Computed values

We ran r²SCAN+rVV10 on the band of the Si-O stretch of OH bonded to Hf and Si (one mode per cell) at the reacting site after the step O-Hf(NEtMe)(OH)2* + H2O → O-Hf(OH)3* + HNEtMe (earlier: Hf(NEtMe)4 binds at O-H and loses NEtMe as HNEtMe, then H2O replaces the grafted group's NEtMe with OH, releasing HNEtMe (twice)) on α-cristobalite SiO2(101) with 4.9 single silanols per nm² (1.6 nm² cell) (remark: such values missed their lab check in r2SCAN+rVV10; the product may have lower forms) and found that its ω_harm is 852 cm⁻¹ and its vibrational wavenumber in the harmonic approximation with hydrogen exchanged for deuterium is 859 cm⁻¹. When the reaction Hf* + 4 Cl* + SMe2(g) → Hf vacancy + HfCl4(SMe2)(g) at a top Hf atom (originally bonded to 4 O and 3 Cl) on Cl-terminated m-HfO₂(1̄11) (9.2 Cl nm⁻²) (1.31 nm² supercell) is calculated with ωB97M-V//r²SCAN+rVV10 (remark: not checked against measurements; includes the strain of a crowded layer; may include a rearrangement of the surface), the overall reaction energy per removed atom is 0.95 eV. We ran r²SCAN on HSE06 geometries on an oxygen divacancy (V_O–V_O) in ZrSiO₄ (I4₁/amd) (charge +1, spin 1/2, about C2v symmetry, nucleus: O with 1 Si at 1.63 Å and 2 Zr at 2.05 to 2.29 Å, 5.52 Å from the atom with the most spin, mean of 2 alike) and found that its ¹⁷O quadrupole coupling constant is -2.86 MHz and its local spin population from Voronoi analysis is 0.004 electrons. When cleavage along a (111) plane doped with Ru at Rh sites in Rh (Fm3̄m) (Ru areal density 4.0 nm⁻², i.e. 1 per 4 in-plane primitive cells, uncharged cell, interlayer spacing 2.19 Å at the cut) is calculated with r²SCAN+rVV10 on r²SCAN geometries (remark: the same calculation in r2SCAN missed its lab check; may be of another magnetic state; r2SCAN probably overstates the clean faces' magnetism), the segregation energy per Ru atom from the bulk to the relaxed fracture surface (negative for an embrittler) is 0.25 eV and the relative change in relaxed cleavage energy compared with the pristine crystal is 3.0 %. We ran PBEsol on r²SCAN+rVV10 geometries on Zn-doped rutile TiO₂ with 1 Zn replacing Ti and 2 interstitial H per 16 formula units (lowest-energy config. found, stress = 0, SG P1̄, ideal rutile axes a ≤ b) (remark: this method missed its lab check; the rutile cell can't hold a distortion that may lower it) and found that its electronic dielectric constant along a is 6.77, its relative permittivity at optical frequencies for E ∥ b is 6.84 and its high-frequency relative permittivity parallel to the c axis is 8.07. When an O atom (bonded to 4 Zn; 3.18 Å from the defect) at an O vacancy (charge +2; the missing O was bonded to 1 In and 2 Zn; nearest metals Zn at 2.2 Å, In at 2.2 Å, Zn at 2.2 Å, Zn at 2.5 Å and Zn at 2.8 Å) in a-In-Zn-O (cation ratio In:Zn = 1:3) is calculated with r²SCAN (remark: not checked against measurements; a learned potential made the glass; without the cell's charged background, about 0.2 eV higher per unit of positive charge; with the core hole its sign may differ), the initial-state O 1s core-level binding energy shift relative to the O average in the defect-free film is 0.01 eV and the O 1s binding energy shift in the initial-state approximation, relative to the same atom without the defect is 0.04 eV. When CO on clean monoclinic ZrO₂(001) (associative (non-dissociative) adsorption at 0.93 nm⁻²) is calculated with rev-vdW-DF2//r²SCAN+rVV10 (remark: the surface is metastable, as it has a lower form; a bond of the surface opens), the adsorption energy, negative when adsorption is favourable is -1.12 eV. When a single adatom of W on Mo(110) with one quarter of its top-layer sites taken by Sb is calculated with RPBE (remark: not checked against measurements; the adatom is metastable, as it's lower once it enters or rearranges the surface; it may sink or react before it hops; the adatom is partly embedded, or the surface buckles under it; the added element's arrangement is assumed), the energy barrier for the exchange mechanism with a surface atom is 0.298 eV. We ran ωB97X-D3(BJ) on the gas-phase ligand exchange Ti(CH3)Cl3 + Zn(C2H5)2 → Ti(C2H5)Cl3 + Zn(C2H5)(CH3) and found that its Ti–C bond distance (reacting bond, first reactant) is 2.01 Å, its MBO of the reacting Ti–C bond in reactant 1 is 1.20, its Hirshfeld atomic charge on titanium in reactant 1 is 0.45 e, its length of the zinc–carbon bond that reacts in the second reactant is 1.96 Å, its second-reactant Mayer bond order for the Zn–C bond that undergoes reaction is 0.97 and its Hirshfeld charge at the Zn center of the second reactant is 0.48 e. When the reaction CHCCHC* → CCHCC* + H* on Al/Ru-terminated RuAl(110) is calculated with RPBE//rev-vdW-DF2 (remark: not checked against measurements), the ΔE of reaction with adsorbates at infinite separation is 0.08 eV. We ran LAK on r²SCAN geometries on a Zn atom (bonded to 4 O; 3.10 Å from the defect) at an O vacancy holding one H (charge -1; as H on metal; the missing O was bonded to 1 In and 2 Zn; nearest metals Zn at 1.9 Å, Zn at 2.0 Å, In at 2.4 Å, In at 2.7 Å and Zn at 2.8 Å) in amorphous 5:1:6 indium-gallium-zinc oxide (remark: such values missed their lab check; a learned potential made the glass; metals trap two of the electrons, and in HSE06 such forms are almost never as stable as charge +1) and found that its nuclear quadrupole coupling constant C_Q of ⁶⁷Zn is 32.1 MHz. We ran r²SCAN on grain-boundary Ta in fcc Cu (Σ19 symmetric tilt, (331) plane, [11̄0] axis) (solute swapped for a Cu atom 2.3 Å from the plane of the boundary, one per 1.11 nm² of boundary area) (remark: this method missed its lab check) and found that its energy of the segregated solute minus that of the solute on a substitutional site in bulk Cu is -0.52 eV.